Computed values

When AlGa₂Te₃ (space group C2/m) is calculated with r²SCAN+rVV10, the mean Ga on-site force constant is 126 N/m, the mean Al on-site force constant is 140 N/m and the mean Te on-site force constant is 107 N/m.
We ran r2SCAN meta-GGA on K2ZrF6 (space group C2/c) and found that its mean K on-site force constant is 45 N/m, its mean Zr on-site force constant is 448 N/m and its mean F on-site force constant is 113 N/m.
We ran r²SCAN+U on MnAg₂TeO₆ (space group R3) and found that its mean Ag on-site force constant is 53 N/m, its mean Mn on-site force constant is 448 N/m, its mean Te on-site force constant is 664 N/m and its mean O on-site force constant is 215 N/m.
When KCaBe₂B₂O₆F (space group P-31c) is calculated with r2SCAN meta-GGA, the mean K on-site force constant is 60 N/m, the mean Ca on-site force constant is 132 N/m, the mean Be on-site force constant is 263 N/m, the mean B on-site force constant is 646 N/m, the mean O on-site force constant is 364 N/m and the mean F on-site force constant is 112 N/m.
We ran r²SCAN+U on CsMnGa₂(PO₄)₃·2H₂O (space group C2/c) and found that its mean Cs on-site force constant is 37 N/m, its mean Mn on-site force constant is 155 N/m, its mean Ga on-site force constant is 331 N/m, its mean H on-site force constant is 269 N/m, its mean P on-site force constant is 1019 N/m and its mean O on-site force constant is 387 N/m.
When grumiplucite (HgBi₂S₄) is calculated with r²SCAN+rVV10, the mean Bi on-site force constant is 97 N/m, the mean Hg on-site force constant is 124 N/m and the mean S on-site force constant is 98 N/m.
We ran r2SCAN meta-GGA on CuPSe (space group Pnma) and found that its mean Cu on-site force constant is 92 N/m, its mean P on-site force constant is 162 N/m and its mean Se on-site force constant is 146 N/m.
When Ag6GeO4(SeO4) (space group I41/amd) is calculated with r2SCAN meta-GGA, the mean Ag on-site force constant is 85 N/m, the mean Ge on-site force constant is 521 N/m, the mean Se on-site force constant is 878 N/m and the mean O on-site force constant is 226 N/m.
We ran r2SCAN meta-GGA on Ru₂SrBa₃O₉ (space group P-3m1) and found that its mean Ba on-site force constant is 80 N/m, its mean Sr on-site force constant is 195 N/m, its mean Ru on-site force constant is 543 N/m and its mean O on-site force constant is 171 N/m.
We ran r2SCAN meta-GGA on SrZr(PO4)2 (space group P-1) and found that its mean Sr on-site force constant is 84 N/m, its mean Zr on-site force constant is 387 N/m, its mean P on-site force constant is 1019 N/m and its mean O on-site force constant is 344 N/m.
When SnZrSe₄ (space group Imm2) is calculated with r²SCAN+rVV10, the mean Zr on-site force constant is 171 N/m, the mean Sn on-site force constant is 86 N/m and the mean Se on-site force constant is 113 N/m.
We ran r2SCAN meta-GGA on pyrochlore Lu₂Ge₂O₇ and found that its mean Lu on-site force constant is 233 N/m, its mean Ge on-site force constant is 421 N/m and its mean O on-site force constant is 250 N/m.
When Sc₄Cu₃Ba₃O₁₂ (space group I4/mcm) is calculated with r2SCAN meta-GGA, the mean Ba on-site force constant is 90 N/m, the mean Cu on-site force constant is 220 N/m, the mean Sc on-site force constant is 257 N/m and the mean O on-site force constant is 162 N/m.
When NiVO3 (space group P-1) is calculated with r²SCAN+U, the mean Ni on-site force constant is 193 N/m, the mean V on-site force constant is 376 N/m and the mean O on-site force constant is 220 N/m.
When Cd₂PCl₂ (space group P2₁/c) is calculated with r2SCAN meta-GGA, the mean Cd on-site force constant is 87 N/m, the mean P on-site force constant is 201 N/m and the mean Cl on-site force constant is 54 N/m.
We ran r²SCAN+U on Co₂TeO₆ (space group P4₂/mnm) and found that its mean Co on-site force constant is 482 N/m, its mean Te on-site force constant is 687 N/m and its mean O on-site force constant is 302 N/m.